Calculated properties

WV2B6 (space group P6/mmm) / DFT-PBEsol / density of states N(E) averaged over approximately E$_{F}$ ± 0.2 eV: 0.428 states/eV per atom / G$_{VRH}$: 217.8 GPa / Young's modulus E in the Hill approximation: 531.1 GPa / elastic tensor component C$_{11}$: 663.0 GPa / elastic tensor component C$_{12}$: 147.9 GPa / elastic tensor component C$_{13}$: 185.3 GPa
triclinic K$_{3}$ZnF$_{6}$ (space group No. 2), +1.5% equibiaxial strain in (001) / HSE03 (remark: doubtful: a missing or small moment may come from starting with too little spin, or none) / density of states N(E) averaged over approximately E$_{F}$ ± 0.2 eV: 0.643 states/eV per atom
hexagonal BaCdGa (space group No. 194), with the lattice vectors of BaCdSn / DFT-r2SCAN / density of states N(E) averaged over approximately E$_{F}$ ± 0.2 eV: 1.176 states/eV per atom
tetragonal Sc$_{3}$CoIn$_{2}$ (space group No. 123), +1.2% equibiaxial strain in (110) / BEEF-vdW / density of states N(E) averaged over approximately E$_{F}$ ± 0.2 eV: 0.518 states/eV per atom / max. atomic spin moment m$_{s}$: 1.078 μB / energy difference ΔE with respect to the unstrained lattice: 2.545 meV/atom / average of the two in-plane principal stresses (tension taken as positive): 1.613 GPa
tetragonal TiPtNiZn (space group No. 119), -2.25% strain along the [100] axis, no transverse cell relaxation / MGGAC (remark: doubtful: the average over energy may be far from the value at the Fermi level itself, and can even change the other way) / density of states N(E) averaged over approximately E$_{F}$ ± 0.2 eV: 0.486 states/eV per atom
TiGeSi (space group Cmmm), on the lattice of WGeSi / WC / density of states N(E) averaged over approximately E$_{F}$ ± 0.2 eV: 0.828 states/eV per atom
orthorhombic La$_{2}$Ag$_{3}$AuSi$_{4}$ (space group No. 21), under 3 GPa / DFT-r2SCAN / density of states N(E) averaged over approximately E$_{F}$ ± 0.2 eV: 0.233 states/eV per atom
CoNi2Ga3 (space group P4/mmm), at 8 GPa / AM05 / density of states N(E) averaged over approximately E$_{F}$ ± 0.2 eV: 0.532 states/eV per atom
TiRuW2N4 (space group Pmm2) / DFT (LDA) / density of states N(E) averaged over approximately E$_{F}$ ± 0.2 eV: 0.466 states/eV per atom
YCu2Al3 (space group P6/mmm) / HSEsol / density of states N(E) averaged over approximately E$_{F}$ ± 0.2 eV: 0.215 states/eV per atom
hexagonal Ti$_{4}$GaC$_{2}$S (space group No. 187) / DFT (LDA) / density of states N(E) averaged over approximately E$_{F}$ ± 0.2 eV: 0.282 states/eV per atom
rhombohedral BaPdAgGa (space group No. 160) / DFT-HSE06 / density of states N(E) averaged over approximately E$_{F}$ ± 0.2 eV: 0.463 states/eV per atom / mean Fermi velocity ⟨v$_{F}$⟩: 6.582 10⁵ m/s